Computed values

MACE-MPA-0 (machine-learned potential) predicts that cubic Sr$_2$RuAlO$_6$ (Fm$\bar{3}$m) (+1.5% biaxial strain in the (001) plane) (remark: not the ground state) has a lowest Γ-point phonon frequency excluding acoustic modes (imaginary reported as negative) of -52.95 cm⁻¹. SevenNet-0 (machine-learned potential) predicts that CaAl3Zn (I4mm) has a lowest Γ-point phonon frequency excluding acoustic modes (imaginary reported as negative) of 98.11 cm⁻¹.